Computed values

When Ag<sub>3</sub>SbSe<sub>4</sub> (space group I-42m) is calculated with r²SCAN+rVV10, the Ag 4d PDOS at E<sub>F</sub> (states/eV/Ag atom) is 0.003, the Sb 5s PDOS at E<sub>F</sub> (states/eV/Sb atom) is 0.00, the Sb 5p PDOS at E<sub>F</sub> (states/eV/Sb atom) is 0.00 and the Se 4p PDOS at E<sub>F</sub> (states/eV/Se atom) is 0.006.

We ran DFT (r2SCAN) on V2Zn2Ga (space group Cmcm) and found that its V 3d PDOS at E<sub>F</sub> (states/eV/V atom) is 0.73, its Zn 3d PDOS at E<sub>F</sub> (states/eV/Zn atom) is 0.006, its Ga 4s PDOS at E<sub>F</sub> (states/eV/Ga atom) is 0.004 and its Ga 4p PDOS at E<sub>F</sub> (states/eV/Ga atom) is 0.13.

We ran DFT (r2SCAN) on Cu5Sn (space group C2/m) and found that its Cu 3d PDOS at E<sub>F</sub> (states/eV/Cu atom) is 0.094, its Sn 5s PDOS at E<sub>F</sub> (states/eV/Sn atom) is 0.068 and its Sn 5p PDOS at E<sub>F</sub> (states/eV/Sn atom) is 0.49.

We ran DFT (r2SCAN) on Cu<sub>6</sub>TiTaS<sub>8</sub> (space group P-4m2) and found that its Cu 3d PDOS at E<sub>F</sub> (states/eV/Cu atom) is 0.78, its Ti 3d PDOS at E<sub>F</sub> (states/eV/Ti atom) is 0.34, its Ta 5d PDOS at E<sub>F</sub> (states/eV/Ta atom) is 0.17 and its S 3p PDOS at E<sub>F</sub> (states/eV/S atom) is 0.59.